DFT results

- amorphous In-Ga-Zn oxide (In:Ga:Zn = 3:1:2), H atom (of a hydroxyl; nearest O at 0.993 and 1.72 Å; its O has Zn at 1.92 Å (which has 4 O), In at 2.18 Å (7 O), In at 2.57 Å (6 O)) at an O vacancy holding two H (charge +2; as one H on metal and a hydroxyl; the missing O was bonded to 1 In and 2 Zn; nearest metals Zn at 1.9 Å, Zn at 2.0 Å, In at 2.1 Å, In at 3.3 Å and Ga at 3.4 Å): LAK on r²SCAN geometries (remark: such values missed their lab check, which had only other elements; a learned potential made the glass) quadrupole coupling C_Q of ²H 0.205 MHz, field-gradient asymmetry η 0.08
- amorphous InZnO_x (In/Zn = 5/1), H atom (neighbours In at 1.84 Å (which has 4 O), In at 2.18 Å (4 O); nearest O at 2.62 and 2.73 Å) at an O vacancy holding one H (charge -1; as H on metal; the missing O was bonded to 4 In; nearest metals In at 1.7 Å, In at 2.4 Å, In at 2.4 Å, In at 2.8 Å and Zn at 3.4 Å): HSE06 on r²SCAN geometries (remark: such values missed their lab check, which had only other elements; a learned potential made the glass; metals trap two of the electrons, and in HSE06 such forms are almost never as stable as charge +1) quadrupole coupling C_Q of ²H 0.047 MHz, field-gradient asymmetry η 0.28
- amorphous multicomponent oxide with In, Ga and Zn cations in a mole ratio of 1:1:4, H atom (neighbours Zn at 1.75 Å (which has 2 O), In at 1.88 Å (5 O); nearest O at 2.55 and 2.62 Å) at an O vacancy holding one H (charge -1; as H on metal; the missing O was bonded to 1 In and 2 Zn; nearest metals Zn at 1.6 Å, Zn at 1.8 Å, In at 1.8 Å, In at 2.8 Å and Zn at 2.8 Å): HSE06 on r²SCAN geometries (remark: such values missed their lab check, which had only other elements; a learned potential made the glass; metals trap two of the electrons, and in HSE06 such forms are almost never as stable as charge +1) quadrupole coupling C_Q of ²H 0.046 MHz, field-gradient asymmetry η 0.57
- amorphous multicomponent oxide with In, Ga and Zn cations in a mole ratio of 4:2:3, H atom (neighbours Zn at 1.61 Å (which has 4 O), In at 2.05 Å (5 O); nearest O at 2.49 and 2.54 Å) at an O vacancy with one H 3.5 Å away (charge -1; as H on metal; the missing O was bonded to 3 In and 1 Zn; the metals nearest to the vacant site are In at 1.9 Å, In at 2.2 Å, In at 2.2 Å, In at 2.4 Å and Zn at 2.9 Å): LAK on r²SCAN geometries (remark: such values missed their lab check, which had only other elements; a learned potential made the glass; it may ionize in a larger cell; metals trap two of the electrons, and in HSE06 such forms are almost never as stable as charge +1) quadrupole coupling C_Q of ²H 0.066 MHz, field-gradient asymmetry η 0.11
- amorphous multicomponent oxide with In, Ga and Zn cations in a mole ratio of 3:1:1, H atom (neighbours In at 1.81 Å (which has 5 O), Zn at 1.82 Å (3 O); nearest O at 2.45 and 2.52 Å) at an O vacancy with one H 2.2 Å away (charge -1; as H on metal; the missing O was bonded to 2 In and 1 Zn; the metals nearest to the vacant site are In at 1.6 Å, Zn at 1.7 Å, In at 2.4 Å, Ga at 3.3 Å and In at 3.5 Å): r2SCAN (remark: such values missed their lab check, which had only other elements; a learned potential made the glass; it may ionize in a larger cell; metals trap two of the electrons, and in HSE06 such forms are almost never as stable as charge +1) quadrupole coupling C_Q of ²H 0.041 MHz, field-gradient asymmetry η 0.64
- amorphous InZnO_x (In/Zn = 1/5), H atom (neighbours Zn at 1.65 Å (which has 3 O), Zn at 1.72 Å (3 O), Zn at 2.11 Å (4 O); nearest O at 2.50 and 2.65 Å) at interstitial H (charge -1; as H on metal; nearest metals Zn at 1.7 Å, Zn at 1.7 Å, Zn at 2.1 Å, Zn at 2.6 Å and In at 3.1 Å): LAK on r²SCAN geometries (remark: such values missed their lab check, which had only other elements; a learned potential made the glass; usually not the lowest form at this charge) quadrupole coupling C_Q of ²H 0.067 MHz, field-gradient asymmetry η 0.38
- amorphous InGaO_x (In/Ga = 2/1), H atom (neighbours In at 1.80 Å (which has 5 O), In at 2.03 Å (5 O); nearest O at 2.66 and 2.69 Å) at an O vacancy holding one H (charge -1; as H on metal; the missing O was bonded to 2 In and 2 Ga; nearest metals In at 1.9 Å, Ga at 2.1 Å, In at 2.2 Å, Ga at 2.3 Å and Ga at 3.4 Å): HSE06 on r²SCAN geometries (remark: such values missed their lab check, which had only other elements; a learned potential made the glass; it may ionize in a larger cell; metals trap two of the electrons, and in HSE06 such forms are almost never as stable as charge +1; includes a lasting rearrangement of the glass) quadrupole coupling C_Q of ²H 0.076 MHz, field-gradient asymmetry η 0.07
- amorphous multicomponent oxide with In, Ga and Zn cations in a mole ratio of 5:1:3, H atom (of a hydroxyl; nearest O at 0.987 and 1.89 Å; its O has Zn at 2.06 Å (which has 4 O), Zn at 2.09 Å (4 O), In at 2.27 Å (4 O)) at an O vacancy holding two H (charge +2; as one H on metal and a hydroxyl; the missing O was bonded to 2 In, 1 Ga and 1 Zn; nearest metals In at 2.2 Å, Zn at 2.2 Å, In at 2.3 Å, Ga at 2.3 Å and In at 3.4 Å): r2SCAN (remark: such values missed their lab check, which had only other elements; a learned potential made the glass) quadrupole coupling C_Q of ²H 0.234 MHz, field-gradient asymmetry η 0.02